DFT results

* 4-atom Ir cluster on bare W-terminated WC(0001), lowest-energy geometry found, no chemical reaction with the support: r²SCAN+rVV10 (remark: this method missed its lab check; a larger cell may hold a lower, longer shape) energy per atom to break the cluster up completely into isolated adatoms on the surface 0.26 eV, energy required to detach a single atom from the cluster onto the bare surface as an isolated adatom 0.40 eV, excess energy per atom relative to the bulk metal -0.02 eV, E_bind per atom, free-atom reference (positive = stable) 7.60 eV, binding energy relative to separate adsorbed clusters of 2 and 2 atoms (positive if bound) 1.00 eV
* Ti4 cluster on Ru(0001), lowest-energy geometry found, no chemical reaction with the support: DFT-PBEsol (remark: the same calculation in r2SCAN+rVV10 missed its lab check) energy per atom to break the cluster up completely into isolated adatoms on the surface -0.11 eV, energy required to detach a single atom from the cluster onto the bare surface as an isolated adatom -0.30 eV, excess energy per atom relative to the bulk metal -0.80 eV, E_bind per atom, free-atom reference (positive = stable) 6.63 eV, binding energy relative to separate adsorbed clusters of 2 and 2 atoms (positive if bound) -0.19 eV
* Ti_3 adsorbed on NH-for-N substituted TiN(111) (the next N layer fully replaced by NH), putative ground state, reactive adsorption included: r²SCAN+rVV10 (remark: this method missed its lab check; it reacts with the surface, and a lower structure may well be missing; an idealized termination) energy per atom to break the cluster up completely into isolated adatoms on the surface 1.49 eV, excess energy per atom relative to the bulk metal -1.31 eV, E_bind per atom, free-atom reference (positive = stable) 6.18 eV
* 2-atom Rh cluster adsorbed on Cl-passivated Si(100)-2×1, one Cl bonded to every dimer atom, putative ground state, reactive adsorption included: DFT-PBEsol (remark: the same calculation in r2SCAN+rVV10 missed its lab check; an atom lies within the surface; it reacts with the surface, and a lower structure may well be missing) energy per atom to break the cluster up completely into isolated adatoms on the surface 0.22 eV, excess energy per atom relative to the bulk metal 0.35 eV, E_bind per atom, free-atom reference (positive = stable) 6.33 eV
* Cu4 cluster on W(110), lowest-energy geometry found, no chemical reaction with the support: DFT-PBEsol (remark: the same calculation in r2SCAN+rVV10 missed its lab check) energy per atom to break the cluster up completely into isolated adatoms on the surface 0.22 eV, energy required to detach a single atom from the cluster onto the bare surface as an isolated adatom 0.39 eV, excess energy per atom relative to the bulk metal -0.02 eV, E_bind per atom, free-atom reference (positive = stable) 4.10 eV, binding energy relative to separate adsorbed clusters of 2 and 2 atoms (positive if bound) 0.43 eV
* a 3-atom Au cluster on monolayer MoS2, lowest form found, unreacted with the surface: rev-vdW-DF2 (remark: the same calculation in r2SCAN+rVV10 missed its lab check) energy per atom to break the cluster up completely into isolated adatoms on the surface 0.99 eV, energy required to detach a single atom from the cluster onto the bare surface as an isolated adatom 1.07 eV, excess energy per atom relative to the bulk metal 1.48 eV, E_bind per atom, free-atom reference (positive = stable) 1.89 eV
* Au6 cluster on Ir(111), lowest-energy geometry found, no chemical reaction with the support: DFT-PBEsol (remark: the same calculation in r2SCAN+rVV10 missed its lab check; a larger cell may hold a lower, longer shape) energy per atom to break the cluster up completely into isolated adatoms on the surface 0.27 eV, energy required to detach a single atom from the cluster onto the bare surface as an isolated adatom 0.44 eV, excess energy per atom relative to the bulk metal 0.10 eV, E_bind per atom, free-atom reference (positive = stable) 3.63 eV, binding energy relative to separate adsorbed clusters of 4 and 2 atoms (positive if bound) 0.65 eV, binding energy relative to separate adsorbed clusters of 3 and 3 atoms (positive if bound) 0.75 eV
* 5-atom In cluster on the bare (001) surface of tetragonal, β-Mo2N-type W2N, lowest-energy geometry found, no chemical reaction with the support: r²SCAN+rVV10 (remark: this method missed its lab check; the program warned about an electronic state; the slab's magnetism may be an artefact; the surface is metastable, as it has a lower form) energy per atom to break the cluster up completely into isolated adatoms on the surface 0.02 eV, energy required to detach a single atom from the cluster onto the bare surface as an isolated adatom 0.03 eV, E_bind per atom, free-atom reference (positive = stable) 3.53 eV, binding energy relative to separate adsorbed clusters of 3 and 2 atoms (positive if bound) 0.29 eV
* molybdenum cluster (n = 5) on a bare ZrN(100) substrate, lowest-energy geometry found, no chemical reaction with the support: RPBE (remark: the same calculation in r2SCAN+rVV10 missed its lab check; the program warned about an electronic state) energy per atom to break the cluster up completely into isolated adatoms on the surface 1.51 eV, energy required to detach a single atom from the cluster onto the bare surface as an isolated adatom 1.79 eV, excess energy per atom relative to the bulk metal 1.73 eV, E_bind per atom, free-atom reference (positive = stable) 3.92 eV, binding energy relative to separate adsorbed clusters of 3 and 2 atoms (positive if bound) 2.76 eV
* a 4-atom Cu cluster on α-cristobalite SiO2(101) with 2.4 OSiMe3 and 2.4 OH per nm², lowest form found, unreacted with the surface: rev-vdW-DF2 (remark: the same calculation in r2SCAN+rVV10 missed its lab check; an atom lies within the surface; may include a change of the surface itself; includes the cost of raising sunken adatoms to the surface) energy per atom to break the cluster up completely into isolated adatoms on the surface 1.43 eV, energy required to detach a single atom from the cluster onto the bare surface as an isolated adatom 2.22 eV
* supported Ru_2 cluster on a single layer of WSe2, lowest-energy geometry found, no chemical reaction with the support: r²SCAN+rVV10 (remark: this method missed its lab check; rests on an intact structure that is metastable against reacting with the surface; the flat form isn't level) energy per atom to break the cluster up completely into isolated adatoms on the surface 0.35 eV, energy required to detach a single atom from the cluster onto the bare surface as an isolated adatom 0.69 eV, excess energy per atom relative to the bulk metal 4.16 eV, E_bind per atom, free-atom reference (positive = stable) 2.51 eV
* supported Ir_6 cluster on a single layer of WS2, lowest-energy geometry found, no chemical reaction with the support: rev-vdW-DF2 (remark: the same calculation in r2SCAN+rVV10 missed its lab check) energy per atom to break the cluster up completely into isolated adatoms on the surface 1.91 eV, energy required to detach a single atom from the cluster onto the bare surface as an isolated adatom 2.69 eV, excess energy per atom relative to the bulk metal 2.71 eV, E_bind per atom, free-atom reference (positive = stable) 5.00 eV, binding energy relative to separate adsorbed clusters of 3 and 3 atoms (positive if bound) 4.60 eV
* Al2 cluster adsorbed on the bare theta-TaN(0001) surface with Ta termination, lowest-energy geometry found, no chemical reaction with the support: r²SCAN+rVV10 (remark: this method missed its lab check; the program warned about an electronic state; the slab's magnetism may be an artefact) energy per atom to break the cluster up completely into isolated adatoms on the surface 0.07 eV, energy required to detach a single atom from the cluster onto the bare surface as an isolated adatom 0.14 eV, excess energy per atom relative to the bulk metal -0.51 eV, E_bind per atom, free-atom reference (positive = stable) 4.25 eV
* silver cluster (n = 6) on a bare MgO(100) substrate, lowest-energy geometry found, no chemical reaction with the support: rev-vdW-DF2 (remark: the same calculation in r2SCAN+rVV10 missed its lab check) energy per atom to break the cluster up completely into isolated adatoms on the surface 1.16 eV, energy required to detach a single atom from the cluster onto the bare surface as an isolated adatom 1.91 eV, excess energy per atom relative to the bulk metal 1.04 eV, E_bind per atom, free-atom reference (positive = stable) 1.73 eV, binding energy relative to separate adsorbed clusters of 4 and 2 atoms (positive if bound) 1.56 eV, binding energy relative to separate adsorbed clusters of 3 and 3 atoms (positive if bound) 2.45 eV
* 4-atom Cu cluster on β-Si3N4(0001) with 6.0 Si-H and 6.0 NH per nm², lowest-energy geometry found, no chemical reaction with the support: r²SCAN+rVV10 (remark: this method missed its lab check; rests on an intact structure that is metastable against reacting with the surface) energy per atom to break the cluster up completely into isolated adatoms on the surface 1.27 eV, energy required to detach a single atom from the cluster onto the bare surface as an isolated adatom 1.94 eV, excess energy per atom relative to the bulk metal 1.97 eV, E_bind per atom, free-atom reference (positive = stable) 2.16 eV, binding energy relative to separate adsorbed clusters of 2 and 2 atoms (positive if bound) 0.95 eV
* 2-atom Ir cluster on chlorinated monoclinic HfO2(-111), with 2.3 terminal Cl and 6.9 bridging Cl per nm², putative ground state, reactive adsorption included: r²SCAN+rVV10 (remark: this method missed its lab check; may include a change of the surface itself; it reacts with the surface, and a lower structure may well be missing) energy per atom to break the cluster up completely into isolated adatoms on the surface 0.56 eV, excess energy per atom relative to the bulk metal 2.94 eV, E_bind per atom, free-atom reference (positive = stable) 4.64 eV
* Au3 cluster on Rh(111), lowest-energy geometry found, no chemical reaction with the support: r²SCAN+rVV10 (remark: this method missed its lab check; the slab's magnetism may be an artefact) energy per atom to break the cluster up completely into isolated adatoms on the surface 0.18 eV, energy required to detach a single atom from the cluster onto the bare surface as an isolated adatom 0.35 eV, excess energy per atom relative to the bulk metal 0.17 eV, E_bind per atom, free-atom reference (positive = stable) 3.64 eV
* Bi5 cluster on Mo(110), lowest-energy geometry found, no chemical reaction with the support: DFT-PBEsol (remark: the same calculation in r2SCAN+rVV10 missed its lab check; a larger cell may hold a lower, longer shape) energy per atom to break the cluster up completely into isolated adatoms on the surface -0.09 eV, energy required to detach a single atom from the cluster onto the bare surface as an isolated adatom -0.03 eV, E_bind per atom, free-atom reference (positive = stable) 4.55 eV, binding energy relative to separate adsorbed clusters of 3 and 2 atoms (positive if bound) -0.13 eV
* Cu4 supported on 4H-SiC(0001) with one H bonded to every surface Si atom, lowest-energy geometry found, no chemical reaction with the support: DFT-PBEsol (remark: the same calculation in r2SCAN+rVV10 missed its lab check; rests on an intact structure that is metastable against reacting with the surface) energy per atom to break the cluster up completely into isolated adatoms on the surface 1.19 eV, energy required to detach a single atom from the cluster onto the bare surface as an isolated adatom 1.83 eV, excess energy per atom relative to the bulk metal 1.87 eV, E_bind per atom, free-atom reference (positive = stable) 2.21 eV, binding energy relative to separate adsorbed clusters of 2 and 2 atoms (positive if bound) 1.75 eV
* a 6-atom Ir cluster on Pt(111), lowest form found, unreacted with the surface: r²SCAN+rVV10 (remark: this method missed its lab check; includes a change of the slab's own moment; the program warned about an electronic state) energy per atom to break the cluster up completely into isolated adatoms on the surface 1.14 eV, energy required to detach a single atom from the cluster onto the bare surface as an isolated adatom 1.72 eV
* Ni6 cluster on Cu(111), lowest-energy geometry found, no chemical reaction with the support: RPBE (remark: the same calculation in r2SCAN+rVV10 missed its lab check) energy per atom to break the cluster up completely into isolated adatoms on the surface 0.70 eV, energy required to detach a single atom from the cluster onto the bare surface as an isolated adatom 1.04 eV, excess energy per atom relative to the bulk metal 0.85 eV, E_bind per atom, free-atom reference (positive = stable) 3.28 eV, binding energy relative to separate adsorbed clusters of 4 and 2 atoms (positive if bound) 1.44 eV, binding energy relative to separate adsorbed clusters of 3 and 3 atoms (positive if bound) 1.22 eV
* supported Cu_3 cluster on a single layer of MoSe2, lowest-energy geometry found, no chemical reaction with the support: r²SCAN+rVV10 (remark: this method missed its lab check) energy per atom to break the cluster up completely into isolated adatoms on the surface 0.55 eV, energy required to detach a single atom from the cluster onto the bare surface as an isolated adatom 1.02 eV, excess energy per atom relative to the bulk metal 1.96 eV, E_bind per atom, free-atom reference (positive = stable) 2.17 eV
* rhodium cluster (n = 3) on a bare AlN(10-10) substrate, lowest-energy geometry found, no chemical reaction with the support: DFT-PBEsol (remark: the same calculation in r2SCAN+rVV10 missed its lab check) energy per atom to break the cluster up completely into isolated adatoms on the surface 0.74 eV, energy required to detach a single atom from the cluster onto the bare surface as an isolated adatom 1.12 eV, excess energy per atom relative to the bulk metal 1.85 eV, E_bind per atom, free-atom reference (positive = stable) 4.82 eV
* supported W_4 cluster on bare α-Al2O3(0001), lowest-energy geometry found, no chemical reaction with the support: DFT-PBEsol (remark: the same calculation in r2SCAN+rVV10 missed its lab check) energy per atom to break the cluster up completely into isolated adatoms on the surface 3.31 eV, energy required to detach a single atom from the cluster onto the bare surface as an isolated adatom 4.64 eV, excess energy per atom relative to the bulk metal 3.29 eV, E_bind per atom, free-atom reference (positive = stable) 5.86 eV, binding energy relative to separate adsorbed clusters of 2 and 2 atoms (positive if bound) 5.86 eV
* 3-atom W cluster on bare bixbyite In2O3(111), putative ground state, reactive adsorption included: DFT-PBEsol (remark: the same calculation in r2SCAN+rVV10 missed its lab check; may include a change of the surface itself; it reacts with the surface, and a lower structure may well be missing) energy per atom to break the cluster up completely into isolated adatoms on the surface -0.55 eV, excess energy per atom relative to the bulk metal 1.16 eV, E_bind per atom, free-atom reference (positive = stable) 7.98 eV